At the r2SCAN meta-GGA level, Al3Co2Ti (#123) shows a resistivity from phonons at 300 K (in the basal plane) of 13.43 μΩ cm, a resistivity from phonons at 300 K (along c) of 15.46 μΩ cm, an electron-phonon coupling constant λ of 0.190 and an electrons' mean free path at 300 K of 14.11 nm.
At the EAM (force field) level, Al4Ta2Zr (#139) shows a shear modulus (Hill average) of 22.51 GPa, a Young's modulus (Hill average) of 63.50 GPa, an elastic constant C11 of 128.5 GPa, an elastic constant C12 of 120.2 GPa, an elastic constant C13 of 93.01 GPa and an elastic constant C33 of 206.9 GPa.